First-principles data

| Compound | Symmetry | Functional | Volume [Å³ per atom] |
|---|---|---|---|
| Cr₅Nb₆Ni | No. 71 | MACE-MPA-0 (machine-learned potential) | 14.9 |
| CaCu₂GeTe₄ | No. 5 | DFT-PBEsol | 29.9 |